First-principles data

DFT (r2SCAN) gives Y3Zn4Ge4 (Immm) an average Bader volume of Y of 16.6 Å³, an average Bader volume of Zn of 16.9 Å³ and an average Bader volume of Ge of 23.5 Å³. DFT (r2SCAN) gives CrCo5 intermetallic (Cm) an average Bader volume of Cr of 10.1 Å³ and an average Bader volume of Co of 11.1 Å³. DFT (r2SCAN) predicts that Mg14ZnSn intermetallic (Amm2) has an average Bader volume of Mg of 14.9 Å³, an average Bader volume of Zn of 35.7 Å³ and an average Bader volume of Sn of 49.3 Å³. DFT (r2SCAN) predicts that CaNi4Zn8 intermetallic (I4/mmm) has an average Bader volume of Ca of 12.6 Å³, an average Bader volume of Ni of 13.6 Å³ and an average Bader volume of Zn of 14.1 Å³. DFT (r2SCAN) gives the calcium cerium thorium nitride Ca2CeThN4 (P2/m) an average Bader volume of Ca of 12.8 Å³, an average Bader volume of Ce of 16.9 Å³, an average Bader volume of Th of 18.8 Å³ and an average Bader volume of N of 17.2 Å³. DFT (r2SCAN) gives YMnRuP2 (I-4m2) an average Bader volume of Y of 14.3 Å³, an average Bader volume of Mn of 10.9 Å³, an average Bader volume of Ru of 17.1 Å³ and an average Bader volume of P of 17.3 Å³. DFT (r2SCAN) gives BaAu2Ge2 (I4/mmm) an average Bader volume of Ba of 25.2 Å³, an average Bader volume of Au of 24.3 Å³ and an average Bader volume of Ge of 20.2 Å³. DFT (r2SCAN) gives Zr3NiRh2Al3 intermetallic (P-62m) an average Bader volume of Zr of 14.0 Å³, an average Bader volume of Ni of 24.6 Å³, an average Bader volume of Rh of 25.7 Å³ and an average Bader volume of Al of 10.8 Å³. r²SCAN+U gives SrBi3Fe3TiO12 (R3) an average Bader volume of Sr of 15.8 Å³, an average Bader volume of Bi of 17.6 Å³, an average Bader volume of Fe of 7.6 Å³, an average Bader volume of Ti of 7.0 Å³ and an average Bader volume of O of 12.5 Å³. r²SCAN+rVV10 predicts that Rb2ScGaBr6 (R-3) has an average Bader volume of Rb of 30.7 Å³, an average Bader volume of Sc of 10.3 Å³, an average Bader volume of Ga of 22.1 Å³ and an average Bader volume of Br of 40.2 Å³. DFT (r2SCAN) predicts that the lithium strontium technetium oxide LiSr2TcO6 (P21/c) has an average Bader volume of Li of 2.9 Å³, an average Bader volume of Sr of 15.7 Å³, an average Bader volume of Tc of 8.1 Å³ and an average Bader volume of O of 13.1 Å³. r²SCAN+U gives the thallium iron hafnium oxide Tl2FeHfO6 (R3) an average Bader volume of Tl of 17.4 Å³, an average Bader volume of Fe of 7.8 Å³, an average Bader volume of Hf of 9.9 Å³ and an average Bader volume of O of 12.5 Å³. DFT (r2SCAN) gives BaSrAu4 intermetallic (Immm) an average Bader volume of Ba of 25.5 Å³, an average Bader volume of Sr of 19.5 Å³ and an average Bader volume of Au of 29.1 Å³. DFT (r2SCAN) predicts that the sodium calcium cerium fluoride Na2CaCeF8 (I-4m2) has an average Bader volume of Na of 8.0 Å³, an average Bader volume of Ca of 11.3 Å³, an average Bader volume of Ce of 14.8 Å³ and an average Bader volume of F of 14.8 Å³. r²SCAN+rVV10 gives SrSb2F12 (P-1) an average Bader volume of Sr of 16.5 Å³, an average Bader volume of Sb of 8.2 Å³ and an average Bader volume of F of 13.6 Å³. DFT (r2SCAN) predicts that Y4ZnAl3 intermetallic (P4/mmm) has an average Bader volume of Y of 17.7 Å³, an average Bader volume of Zn of 26.4 Å³ and an average Bader volume of Al of 29.6 Å³. r²SCAN+rVV10 predicts that C7H7N3O6 (P-1) has an average Bader volume of C of 8.0 Å³, an average Bader volume of H of 3.2 Å³, an average Bader volume of O of 16.1 Å³ and an average Bader volume of N of 11.9 Å³. DFT (r2SCAN) gives CaLaMg2 (P4/mmm) an average Bader volume of Ca of 18.1 Å³, an average Bader volume of La of 34.7 Å³ and an average Bader volume of Mg of 36.8 Å³. DFT (r2SCAN) gives the lanthanum iridium germanide LaIr2Ge2 (I4/mmm) an average Bader volume of La of 20.7 Å³, an average Bader volume of Ir of 20.6 Å³ and an average Bader volume of Ge of 15.8 Å³. r²SCAN+rVV10 gives Ca6IrTe2 (P-62m) an average Bader volume of Ca of 16.6 Å³, an average Bader volume of Ir of 62.3 Å³ and an average Bader volume of Te of 51.1 Å³. DFT (r2SCAN) gives EuGa2O(BO3)2 (C2) an average Bader volume of Eu of 18.3 Å³, an average Bader volume of Ga of 9.2 Å³, an average Bader volume of B of 1.7 Å³ and an average Bader volume of O of 17.0 Å³. DFT (r2SCAN) gives the lutetium scandium oxide LuScO2 (R-3m) an average Bader volume of Lu of 12.2 Å³, an average Bader volume of Sc of 21.9 Å³ and an average Bader volume of O of 14.7 Å³. DFT (r2SCAN) predicts that HfRhPt6 (P4/mmm) has an average Bader volume of Hf of 11.2 Å³, an average Bader volume of Rh of 13.8 Å³ and an average Bader volume of Pt of 16.6 Å³. DFT (r2SCAN) gives La2CoB10 (Pbam) an average Bader volume of La of 18.6 Å³, an average Bader volume of Co of 11.0 Å³ and an average Bader volume of B of 8.7 Å³.